Calculated properties

Crystal & Symmetry & System & Method & Net moment [μB per atom] & experiment \\
\hline
SmSbTe & No. 129 & - & DFT-PBEsol & 1.78 & - \\
PtFe & No. 221 & at 7.5 GPa & PW91 & 1.69 & PtFe (L1_0, P4/mmm) at ambient pressure: saturation moment per atom = 1.7 μB (approximate value, magnetometry) \\
SrCaTiMnO$_{6}$ & No. 47 & -1.5% biaxial strain in the (001) plane & DFT-PBEsol & 0.30 & - \\
Mg$_{3}$Mn$_{3}$CrO$_{8}$ & No. 12 & - & PBE+U & 0.08 & - \\